First-principles data

crystal, space group, system, method, remark, result
BiInMg2, "P4/mmm, no. 123", "silicon at the bismuth position (SiBi), 1 out of 8", hybrid DFT (HSE06), -, density of states within about 0.4 eV of the Fermi energy 0.330 states/eV per atom
TiPt8, I4/mmm, -, MN15-L, -, density of states within about 0.4 eV of the Fermi energy 0.779 states/eV per atom
SnYLa2, "P4/mmm, no. 123", "lead at the tin position (PbSn), dopant: Pb, 25%", hybrid DFT (HSE06), -, density of states within about 0.4 eV of the Fermi energy 0.988 states/eV per atom
PdNb2, "Fmmm, no. 69", "tungsten at the niobium position (WNb), 1 out of 18", hybrid DFT (HSE06), -, density of states within about 0.4 eV of the Fermi energy 0.552 states/eV per atom
Cu3Ag2Co3, "Cm, no. 8", -, DFT (PBEsol), -, density of states within about 0.4 eV of the Fermi energy 1.059 states/eV per atom; spin polarisation near the Fermi level -68.28 %; maximum atom-resolved spin moment 1.668 μB
Rh2Ru4NbTa, "P4/mmm, no. 123", -, hybrid DFT (HSE06), -, density of states within about 0.4 eV of the Fermi energy 0.727 states/eV per atom
Cu2UAs2, "P-3m1, no. 164", "tin at the arsenic position (SnAs), 1 out of 18", rVV10, -, density of states within about 0.4 eV of the Fermi energy 0.812 states/eV per atom; spin polarisation near the Fermi level 76.38 %; total spin moment ms of the cell 17.22 μB; maximum atom-resolved spin moment 1.824 μB
CrTi2N3, "P-3m1, no. 164", "neutral chromium vacancy (VCr), supercell size: 48 atoms", DFT (r2SCAN), -, density of states within about 0.4 eV of the Fermi energy 0.301 states/eV per atom; spin polarisation near the Fermi level -28.66 %; total spin moment ms of the cell 16.09 μB; maximum atom-resolved spin moment 2.415 μB
RhRuNbSc, "F-43m, no. 216", "neutral scandium antisite on the rhodium site (ScRh), supercell size: 32 atoms", DFT (PBEsol), -, density of states within about 0.4 eV of the Fermi energy 0.841 states/eV per atom
Co4Mo3NbSi4, "Pm, no. 6", -, DFT (PBEsol), -, density of states within about 0.4 eV of the Fermi energy 0.711 states/eV per atom; mixing energy relative to NbCoSi and MoCoSi in the Pnma structure -4.178 meV/atom
Pt2Si, I4/mmm, "Pb substituting for Si, 1 in 8", optB86b-vdW, -, density of states within about 0.4 eV of the Fermi energy 0.275 states/eV per atom
TiHfSe3Te, "P21/m, no. 11", -, optB86b-vdW, "doubtful: the average over energy may be far from the value at the Fermi level itself, and can even change the other way", density of states within about 0.4 eV of the Fermi energy 0.399 states/eV per atom
La2Rh3PtP4, C222, "neutral Pt-on-Rh antisite (4-fold site), 30-atom cell", r²SCAN+SOC, -, density of states within about 0.4 eV of the Fermi energy 0.424 states/eV per atom
Sn5HgSe6, C2/m, -, DFT (PBEsol), -, density of states within about 0.4 eV of the Fermi energy 0.295 states/eV per atom
Fe3Ni4Pd, Cmmm, -, optPBE-vdW, -, density of states within about 0.4 eV of the Fermi energy 0.863 states/eV per atom; spin polarisation near the Fermi level -49.34 %; maximum atom-resolved spin moment 2.760 μB
B7N5P2, R3m, "Te substituting for P (site 1 of 2), 25% Te", AM05, -, density of states within about 0.4 eV of the Fermi energy 0.085 states/eV per atom
Cu2Au3, "R-3m, no. 166", "cadmium at the gold position (CdAu) (next to 9 Au and 3 Cu), 1 out of 21", DFT (PBEsol), -, density of states within about 0.4 eV of the Fermi energy 0.311 states/eV per atom
Ru2O5, "C2/c, no. 15", "chlorine at the oxygen position (ClO) (site 3 of 3), 1 out of 20", DFT (r2SCAN), -, density of states within about 0.4 eV of the Fermi energy 0.625 states/eV per atom
AlGa5Co6, "Cmmm, no. 65", "neutral gallium vacancy (VGa) (site 2 of 3), supercell size: 36 atoms", DFT (r2SCAN), -, density of states within about 0.4 eV of the Fermi energy 0.399 states/eV per atom
Sr2Pt4Zn3Ga, C222, "Au substituting for Zn (4-fold site), 1 in 9", DFT (r2SCAN), -, density of states within about 0.4 eV of the Fermi energy 0.307 states/eV per atom
Hf5Te4, "I4/m, no. 87", "rhenium at the hafnium position (ReHf) (12-fold site), 1 out of 15", DFT (PBEsol), -, density of states within about 0.4 eV of the Fermi energy 0.555 states/eV per atom
In3RuY2, "P63/mmc, no. 194", "neutral indium antisite on the ruthenium site (InRu), supercell size: 36 atoms", HSE12s, -, density of states within about 0.4 eV of the Fermi energy 0.398 states/eV per atom
In6ZnBa, "P4/mmm, no. 123", -, AM05, -, density of states within about 0.4 eV of the Fermi energy 0.310 states/eV per atom
BaSrPdAg, F-43m, "Cd substituting for Ag, 1 in 8", DFT (PBEsol), -, density of states within about 0.4 eV of the Fermi energy 0.546 states/eV per atom